Q: What does r2SCAN meta-GGA give for trigonal Hg₄Cd₄S₇Se (P3m1, #156) (remark: without LO-TO splitting)?
A: The highest phonon wavenumber at q = 0 (without LO–TO splitting) is 288 1/cm.

Task: estimate the HSEsol result for tetragonal GaCuNi₂ (P4/mmm, #123) (remark: without LO-TO splitting).
Answer: highest phonon wavenumber at q = 0 (without LO–TO splitting) 283 1/cm

Task: estimate the MACE-MPA-0 (machine-learned potential) result for trigonal GeSi₁₀C (P3m1, #156) (biaxially strained by +1.5% in the (112̄0) plane, cell otherwise fixed) (remark: without LO-TO splitting).
Answer: highest phonon wavenumber at q = 0 (without LO–TO splitting) 617 1/cm

Task: estimate the HSE06 hybrid DFT result for hexagonal InFrTe₂ (P6₃/mmc, #194) (keeping the FrLuTe₂ lattice) (remark: without LO-TO splitting).
Answer: highest phonon wavenumber at q = 0 (without LO–TO splitting) 157 1/cm